Relaxed structures from a DFT study of Hf on Zr's site next to Y on Zr's site in ZrO2 (P21/c)

They can include metastable forms, forms that only their symmetry keeps from distorting, and reference structures, such as a clean host or a free molecule. Many lattices were held, and may come from another functional. Learned potentials proposed many of the starting structures, and made any amorphous part.

A supercell with the defect (1 Hf, 96 O, 1 Y and 46 Zr atoms, charge +1, net moment 2 μB), relaxed in HSE06:
144
Lattice="-4.2917 -10.4497 -5.2508 4.2917 -10.4497 5.2508 -11.1685 5.2249 5.2802" pbc="T T T"
Zr -3.39 -10.244 -3.735
O -4.951 -9.11 -2.731
O -4.484 -11.793 -2.509
O -4.499 -6.569 -2.496
O -2.612 -14.753 -1.864
O -2.61 -9.555 -1.857
O -7.748 -9.565 -1.823
O -2.616 -4.329 -1.848
Zr -6.036 -10.675 -1.511
Zr -6.055 -5.441 -1.508
Zr -3.813 -13.271 -1.108
Zr -8.92 -8.098 -1.084
Zr -3.813 -8.065 -1.097
O -12.497 -6.761 -0.899
O -2.102 -17.388 -0.787
O -2.1 -12.159 -0.807
O -7.244 -12.148 -0.786
O -7.248 -6.938 -0.774
O -2.114 -6.934 -0.782
O -0.263 -19.646 -0.091
O -5.36 -14.406 -0.12
O -0.241 -14.418 -0.125
O -10.541 -9.161 -0.108
O -5.379 -9.176 -0.105
O -0.225 -9.182 -0.132
O -10.478 -3.953 -0.078
O -5.378 -3.952 -0.116
O -0.228 -3.963 -0.142
O -4.904 -11.712 0.12
O -10.086 -6.511 0.136
O -4.919 -6.495 0.129
O -3.033 -13.961 0.78
O -3.033 -8.755 0.773
O -8.197 -8.736 0.81
O -13.372 -3.521 0.791
O -8.173 -3.511 0.813
O -3.035 -3.533 0.783
Zr -1.358 -18.085 1.128
Zr -6.487 -12.833 1.093
Zr -1.334 -12.835 1.098
Zr -6.476 -7.616 1.119
Zr -1.339 -7.617 1.106
Zr -11.652 -2.405 1.119
Zr -6.472 -2.395 1.132
Zr -1.343 -2.393 1.097
Zr -11.618 -7.65 1.15
Zr -4.208 -15.452 1.51
Zr 0.894 -15.453 1.535
Zr -9.387 -10.235 1.546
Zr -4.236 -10.221 1.535
Zr 0.906 -10.227 1.519
Zr -4.242 -5.008 1.539
Zr 0.912 -4.996 1.51
Zr -4.226 0.192 1.537
Zr -9.377 -4.989 1.57
O -2.518 -16.559 1.836
O -2.542 -11.361 1.848
O -7.674 -11.327 1.839
O -12.824 -6.129 1.802
O -2.525 -0.905 1.842
O -2.558 -6.17 1.892
O -7.693 -6.131 1.855
O -7.695 -0.92 1.876
O -5.825 -14.375 2.514
O -0.66 -14.328 2.508
O -10.975 -9.09 2.519
O -5.81 -9.115 2.525
O -0.658 -9.099 2.503
O -10.971 -3.884 2.521
O -5.798 -3.894 2.51
O -0.655 -3.882 2.494
O -5.788 1.314 2.523
O -0.206 -11.79 2.747
O -5.353 -6.573 2.748
O -5.265 -17.037 2.751
O -10.522 -11.753 2.778
O -5.349 -11.806 2.764
O -10.516 -6.571 2.763
O -0.198 -6.555 2.755
O -10.519 -1.353 2.769
O -5.353 -1.348 2.772
O -3.486 -14.773 3.423
O -8.646 -9.568 3.446
O 1.66 -9.56 3.43
O -3.445 -9.508 3.4
O -8.639 -4.318 3.436
O -3.465 -4.31 3.418
O -8.622 0.935 3.416
O -8.479 -14.681 3.506
Zr -12.106 -10.657 3.749
Zr -6.925 -10.678 3.735
Zr -1.764 -10.667 3.721
Zr -6.927 -5.454 3.741
Zr -12.076 -5.44 3.74
Zr -1.774 -5.444 3.745
Zr -12.088 -0.239 3.741
Zr -6.933 -0.229 3.75
Zr -6.692 -15.892 3.78
Zr 0.488 -8.055 4.143
Zr -9.9 2.365 4.13
Zr -4.639 -13.253 4.179
Zr 0.479 -13.284 4.153
Zr -9.932 -13.2 4.227
Zr -9.842 -8.058 4.176
Zr -4.693 -8.062 4.177
Zr -9.834 -2.826 4.181
Zr -4.668 -2.837 4.18
O -8.129 -12.209 4.441
O 2.178 -12.16 4.461
O -2.964 -12.138 4.49
O -8.179 -6.925 4.48
O -8.14 -1.691 4.502
O -3.041 -6.829 4.625
O -6.239 -9.207 5.143
O -1.09 -9.179 5.134
O -6.287 -3.921 5.105
O -5.863 -6.582 5.319
O -10.949 -11.734 5.407
O -5.804 -11.735 5.389
O -0.624 -11.721 5.385
O -10.949 -6.496 5.397
O -0.639 -6.508 5.381
O -10.95 -1.267 5.404
O -5.79 -1.261 5.402
O -10.952 3.953 5.39
O -3.874 -8.798 6.021
O -9.045 1.749 6.015
O -9.085 -8.746 6.065
O 1.225 -8.726 6.061
O -9.068 -3.498 6.079
O -3.855 -3.481 6.051
Zr -2.148 -7.702 6.357
Zr -7.395 -7.629 6.362
Zr -7.353 -2.397 6.382
Zr -5.103 -10.243 6.787
Y -5.147 -5.071 6.765
O -8.565 -11.37 7.095
O -8.558 -6.099 7.107
O -8.556 -0.885 7.106
O -3.438 -6.399 7.422
O -6.683 -9.141 7.76
O -6.69 -3.843 7.881
O -6.32 -6.623 8.044
Hf -7.807 -5.443 9.003
